the reaction Al(CH3)3* → Al(CH3)2* + CH3* on Mo(321) precovered with 7.2 CH3 per nm², 1.11 nm² cell; optB88-vdW//rev-vdW-DF2 (remark: the same calculation in rev-vdW-DF2 missed its lab check on clean surfaces' barriers; it may split as it lands; the saddle has no imaginary mode on a rigid slab; the layer rearranges into a higher form than its reference, and a lower one may exist; the search may have missed a lower arrangement of the layer); forward activation barrier from the adsorbed reactant: 1.01 eV
CHCHCCHCHCHCCO* fragmentation step giving CHCHCCHCHCHC* + CO* on an Rh(100) slab; RPBE//rev-vdW-DF2; forward activation barrier from the adsorbed reactant: 0.65 eV
the reaction Hf(CH3O)(MeCp)2N* → Hf(MeCp)2N* + CH3O* on Hf/N-terminated HfN(100); rev-vdW-DF2 (remark: this method missed its lab check); forward activation barrier from the adsorbed reactant: 1.25 eV
the reaction Ni(tmeda)Cl2* → NiCl2* + tmeda* on Al/Ni-terminated NiAl(110) precovered with 3.0 CH3CH(CH2)CH3 per nm², 1.64 nm² cell, tmeda: tetramethylethylenediamine; r2SCAN+rVV10//rev-vdW-DF2 (remark: the same calculation in rev-vdW-DF2 missed its lab check on clean surfaces' barriers; the path may rise further; only an estimate, as no saddle converged; may be bound too weakly, as this method favours another spin); forward activation barrier from the adsorbed reactant: 0.38 eV
reaction AlCpCl2* → AlCpCl* + Cl* on Al/Cu-terminated θ-CuAl2(101); RPBE//rev-vdW-DF2; forward activation barrier from the adsorbed reactant: 0.01 eV; TS energy vs. gas-phase reactant: -0.41 eV
the reaction Ir(cyclo[CCH2CH2CHCHCH2CH2CH])(EtCp)* → Ir(EtCp)* + cyclo[CCH2CH2CHCHCH2CH2CH]* on Ir(100); r2SCAN+rVV10//rev-vdW-DF2 (remark: the same calculation in rev-vdW-DF2 missed its lab check; an adsorbate's ring lies on the surface, and has nearly left its metal; the saddle has no imaginary mode on a rigid slab; the barrier may be too low, as DFT didn't follow the whole path); forward activation barrier from the adsorbed reactant: 0.99 eV
reaction Al(C2H5)(dmap)* → Al(C2H5)* + dmap* on Al-terminated Ni2Al3(10-11), dmap: 1-dimethylamino-2-propoxide; RPBE//rev-vdW-DF2 (remark: DFT didn't follow the whole path); forward activation barrier from the adsorbed reactant: 0.82 eV
the reaction H2O* → OH* + H* on Ru(10-15) precovered with 1.2 chd per nm², 1.69 nm² cell, chd: 1,3-cyclohexadiene; optB88-vdW//rev-vdW-DF2 (remark: the same calculation in rev-vdW-DF2 missed its lab check on clean surfaces' barriers); forward activation barrier from the adsorbed reactant: 0.62 eV; transition-state energy relative to the separately adsorbed products: 1.44 eV
SiHCl3* → SiHCl2* + Cl* on Co/Si-terminated CoSi(100) with 1.3 iPr-amd per nm², 1.56 nm² cell, iPr-amd: N,N'-diisopropylacetamidinate; rev-vdW-DF2 (remark: this method missed its lab check on clean surfaces' barriers; the saddle is mainly another motion than the bond's breaking); forward activation barrier from the adsorbed reactant: 0.13 eV; transition-state energy relative to the separately adsorbed products: 1.88 eV